Calculated properties

ZnInGaO4 [R3m], interstitial Mg, ordered model, charge +2, no free-carrier scattering, 1e20 defects/cm³ by r²SCAN + T-matrix and Boltzmann transport (remark: this method missed its lab check on dopants that give free carriers; the defect's scattering is probably a little low; the real, disordered material conducts heat much less well) → c-axis lattice thermal conductivity κL at room temperature 14.6 W/m·K